DFT results

Ca on ZnS(001) | r2SCAN with HSE06 band edges (remark: this method failed a lab check: a barrier's change between two contacts on one III–V crystal; this method failed a lab check: a barrier's change between two nitrides or other such compounds on Si or Ge) | n-type barrier height: 0.78 eV | p-type barrier height: 2.58 eV
MgEr on Cd2SeTe(001) | r2SCAN with HSE06 band edges (remark: this method failed its lab check; 4f levels left out) | n-type barrier height: -0.36 eV